At the DFT (r2SCAN) level, Lu adatom on L12 Al₃Lu(100) (Al/Lu-terminated) (ideal cut, lowest-energy termination) (remark: not checked against measurements; uses lower magnetic states in which it wasn't relaxed) shows a ν* (Vineyard) of 0.46 THz and a magnitude of the imaginary frequency at the saddle point of 0.8 THz.
At the DFT (r2SCAN) level, the Pd vacancy on Pd/Si-terminated Fe2P-type Pd2Si(10-10) (ideal cut, lowest-energy termination) (remark: not checked against measurements; the vibrations may not be converged with the k-points; the crystal distorts easily, so it may depend on the cell; may be far off, as the crystal is nearly unstable) shows a Vineyard pre-exponential factor of the jump rate along [001] of 14 THz.
At the DFT (r2SCAN) level, the CuAl(001) surface Cu vacancy (C2/m, Al/Cu-terminated) (ideal cut, lowest-energy termination, cell with β = 125°) (remark: not checked against measurements) shows a Vineyard pre-exponential factor of the jump rate along [01̄0] of 7.7 THz and an unstable-mode frequency at the saddle point, [01̄0] hop (magnitude) of 1.9 THz.
At the DFT (r2SCAN) level, the Ir surface vacancy at the fcc Ir (100) surface (ideal cut) (remark: not checked against measurements) shows a ν* (Vineyard) of 58 THz and a magnitude of the imaginary frequency at the saddle point of 0.8 THz.